Q: What does r2SCAN+rVV10 give for Pt(MeCp)Me3 adsorbed on Ge(100)-(2×1), with one H on each dimer atom (adsorbed without dissociation, 0.78/nm²)?
A: The smallest interatomic distance between non-bonded adsorbate Pt and surface H atoms is 3.04 Å, the largest Pt-C bond length change, adsorbed minus free molecule is 0.017 Å and the largest C-C bond length change upon adsorption is 0.015 Å.

Q: What does LAK on r2SCAN geometries give for a Ga atom (neighbours O at 1.80, 1.82 and 1.84 Å; H at 1.70 Å; nearest metal Ga at 3.11 Å; 1.7 Å from the defect) at an O vacancy holding one H (charge +1; as H on metal; the missing O was bonded to 2 Ga and 2 Zn; nearest metals Ga at 1.8 Å, Ga at 1.9 Å, Zn at 2.6 Å, Zn at 3.3 Å and Zn at 3.6 Å) in amorphous InGaZnO4 of low density (5.24 g/cm³) (remark: such values missed their lab check; a learned potential made the glass)?
A: The ⁷¹Ga NMR quadrupolar coupling parameter C_Q is -19.3 MHz and the EFG asymmetry parameter η is 0.74.

Q: What does HSE06//r2SCAN+rVV10 give for the reaction H(surface) + 1/2 Br2(g) → Br(surface) + 1/2 H2(g) on H-terminated Si(111) (one H per top Si atom) with 7.8 H per nm² replaced by Br (1.15 nm² supercell) (remark: r2SCAN+rVV10 missed its lab check on metals)?
A: The average ΔE of reaction over the coverage range from zero to the present coverage is -1.11 eV.

Task: estimate the ωB97M-V//ωB97X-D3(BJ) result for the gas-phase ion-pair formation e⁻ + MoO2(NMe2)2 → MoO2(NMe2)⁻ + NMe2⁺ + e⁻ (remark: not checked against measurements; a ground state's spin is unsure; the ion is taken intact, though it has a lower isomer).
Answer: thermochemical threshold at 0 K 10.45 eV